{"compound": "Ca2Au4Zn3Ga", "space_group": "P-4m2", "method": "MACE-MPA-0 (machine-learned potential)", "ΔE_f [eV/atom]": -0.5}
{"compound": "Mg2VTaN4", "space_group": "P2/m", "method": "SevenNet-0 (machine-learned potential)", "ΔE_f [eV/atom]": -1.1}
{"compound": "CoNi3Cu4", "space_group": "Cmm2", "method": "DFT (PBEsol)", "ΔE_f [eV/atom]": 0.1}
{"compound": "PdPtGe2S6", "space_group": "Cm", "method": "r2SCAN+rVV10", "ΔE_f [eV/atom]": -0.5}